DFT results

short-circuited TiN(111)/HfO2(001)/TiN(111) capacitor with a polar Pca2_1 film and Ti-terminated electrodes, 8 cation planes thick, rock-salt TiN strained to fit the film, abrupt single-domain model, polarization counted from cubic fluorite, with 1 O removed for each outermost cation at its top interface, polarized toward the top interface | r2SCAN+rVV10 (remark: not checked against measurements; electrons in the film probably pin an interface's barrier) | change in conduction band offset at the top electrode relative to the stoichiometric interface -0.95 eV
a bilayer of GaSe-type GaInTe2 (Te-Ga-In-Te from the bottom) on GaSe-type GaInTe2 (Te-In-Ga-Te from the bottom) in AbbA BaaB stacking, sites lettered from the bottom, anions in capitals | r2SCAN+rVV10 (remark: not checked against measurements) | valence band edge E_v relative to the upper vacuum level (at fractional position 0.12 along the line from Γ to K) -5.286 eV | VBM weight on layer 1 from the bottom 50 % | VBM weight on layer 2 from the bottom 50 % | M-valley conduction band edge E_c relative to the vacuum level on the upper side -4.189 eV | CBM weight on layer 1 from the bottom 50 % | CBM weight on layer 2 from the bottom 50 %
NiSi2 (Fm-3m), interstitial Mn | RPBE on r2SCAN geometries (remark: not checked against measurements) | dissolution energy of Mn, referenced to bulk Mn 0.21 eV
amorphous In-Ga oxide (In:Ga = 3:1), O atom (of a hydroxyl; neighbours Ga at 2.00 Å (which has 6 O), In at 2.14 Å (6 O); H at 0.979 Å; 0.98 Å from the defect) at interstitial H (charge +1; as a hydroxyl; nearest metals Ga at 2.5 Å, In at 2.5 Å, Ga at 2.7 Å, In at 2.7 Å and Ga at 3.0 Å) | LAK ΔSCF on r2SCAN geometries (remark: a learned potential made the glass; includes a lasting rearrangement of the glass; without the cell's charged background, about 0.2 eV higher per unit of positive charge) | O 1s binding energy relative to the average for oxygen in the defect-free film 1.51 eV